First-principles data

| Crystal | Space group | System | Theory | Remark | Surface energy [J/m2] | measured |
|---|---|---|---|---|---|---|
| Rh | - | (111) facet, 8.8 Å thick film | PET-MAD-S 1.6 (machine-learned potential) | - | 2.3 | - |
| trigonal CaMgTe2 | P3m1, No. 156 | (11-20) facet, 7.1 Å thick film | DFT (PBEsol) | - | 0.3 | - |
| dhcp Co | - | (0001) facet, 13.9 Å thick film | PET-OMat-S (machine-learned potential) | - | 2.1 | Co (Fm-3m): mean surface energy 2.282 J/m² (high temperature, near melting point) |
| B2 CoAl | - | (110) facet, 10.1 Å thick film | WC | doubtful: it includes the strain energy of another functional's geometry | 2.4 | - |
| monoclinic ordered Sc0.75Al0.25N | C2/m, No. 12 | (010) facet, 7.8 Å thick film | DFT (PBE) | - | 2.6 | - |
| cubic ScAuGe | F-43m, No. 216 | (110) facet, 8.9 Å thick film | DFT (r2SCAN) | doubtful: it includes the strain energy of another functional's geometry | 1.6 | - |
| orthorhombic Li2GeO3 | Cmc21, No. 36 | (100) facet, 4.8 Å thick film | MACE-MPA-0 (machine-learned potential) | - | 0.6 | - |
| Cr | Im-3m | (001) surface, 10.0 Å film | RPBE | doubtful: it includes the strain energy of another functional's geometry | 3.4 | Cr (bcc, Im-3m): mean surface energy 2.32 J/m² (value for 0 K) |
| marcasite FeTe2 | Pnnm, No. 58 | (010) facet, 12.5 Å thick film | DFT (PBE) | doubtful | 0.8 | - |
| trigonal ordered ZnS0.75Se0.25 | P3m1, No. 156 | (11-20) facet, 7.7 Å thick film | PET-OMat-S (machine-learned potential) | - | 0.3 | - |
| cubic LiAg2Ge | Fm-3m, No. 225 | (110) facet, 11.4 Å thick film | MACE-MPA-0 (machine-learned potential) | - | 0.7 | - |
| HfTiSi2 | Pmn21 | (100) surface, 3.7 Å film | DFT (r2SCAN) | doubtful: it includes the strain energy of another functional's geometry | 2.0 | - |
| hexagonal Nb3S4 | P63/m, No. 176 | (0001) facet, 8.4 Å thick film | DFT (PBEsol) | - | 1.3 | - |
| trigonal ordered In0.25Ga0.5Sc0.25N | P3m1, No. 156 | (11-20) facet, 8.4 Å thick film | DFT-LDA | doubtful: it includes the strain energy of another functional's geometry | 1.6 | - |
| Co2GeSi | P21 | (001) surface, 9.0 Å film | DFT (PBEsol) | - | 2.2 | - |
| ScInN2 | P4/mmm | (110) surface, 6.8 Å film | rev-vdW-DF2 | doubtful: it includes the strain energy of another functional's geometry | 1.2 | - |
| β-NaS | P63/mmc, No. 194 | (11-20) facet, 4.5 Å thick film | DFT (PBE) | doubtful: it includes the strain energy of another functional's geometry | 0.4 | - |
| Mo | Im-3m | (110) surface, 17.9 Å film | DFT (r2SCAN) | doubtful: it includes the strain energy of another functional's geometry | 3.1 | Mo (bcc, Im-3m): mean surface energy 2.2 J/m² |
| beta-Ga2O3 | C2/m, No. 12 | (100) facet, 18.2 Å thick film | PW91 | doubtful: it includes the strain energy of another functional's geometry | 0.5 | - |
| cubic SrF2 | Fm-3m, No. 225 | (111) facet, 10.0 Å thick film | DFT (PBEsol) | - | 0.4 | surface energy 0.42 J/m² (single crystal, (111) face, cleavage) |
| orthorhombic Co2PdNi | Pmmm, No. 47 | (110) facet, 6.2 Å thick film | EAM (force field) | - | 1.7 | - |
| monoclinic CsAg3S2 | C2/m, No. 12 | (100) facet, 21.9 Å thick film | DFT-LDA | doubtful: it includes the strain energy of another functional's geometry | 0.7 | - |
| monoclinic ordered PbS0.8Te0.2 | C2/m, No. 12 | (010) facet, 8.6 Å thick film | DFT (PBE) | - | 0.2 | - |
| antifluorite Mg2Sn | Fm-3m | (110) surface, 4.8 Å film | PBE+D3(BJ) | doubtful: it includes the strain energy of another functional's geometry | 0.8 | - |
| trigonal ordered Sc0.5Ga0.5N | P3m1, No. 156 | (11-20) facet, 6.7 Å thick film | DFT-LDA | doubtful: it includes the strain energy of another functional's geometry | 1.6 | - |
| LiMoC2 | R-3m | (11-20) surface, 9.2 Å film | DFT-LDA | doubtful: it includes the strain energy of another functional's geometry | 1.4 | - |
| GaAlSb2 | R3m | (11-20) surface, 4.3 Å film | PET-MAD-S 1.6 (machine-learned potential) | - | 0.5 | - |
| monoclinic Si2GeN4 | P21/m, No. 11 | (010) facet, 7.5 Å thick film | PET-OMat-S (machine-learned potential) | - | 2.4 | - |
| Hf3Ge2 | P4/mbm | (100) surface, 14.2 Å film | PET-OMAD-S (machine-learned potential) | - | 2.2 | - |
| orthorhombic RhIrO4 | Cmmm, No. 65 | (010) facet, 6.4 Å thick film | DFT (PBEsol) | - | 1.3 | - |
| anti-CdCl2-type Cs2O | R-3m, No. 166 | (11-20) facet, 18.6 Å thick film | TPSS | doubtful: it includes the strain energy of another functional's geometry | 0.1 | - |
| ZrMoN2 | P-6m2 | (11-20) surface, 7.5 Å film | PET-OMat-S (machine-learned potential) | - | 1.1 | - |